Simulation summary

Au₂BrI (P4̄2₁m, No. 113) by PET-MAD-S 1.6+D3(BJ) (machine-learned potential) → elastic tensor component C44 9.45 GPa, Voigt-Reuss-Hill Poisson ratio ν_VRH 0.323
omega-phase zirconium by PBEsol → basal-plane ρλ 12.04 10⁻¹⁶ Ω m², c-axis resistivity scaling figure of merit (ρ_0λ) 12.82 10⁻¹⁶ Ω m²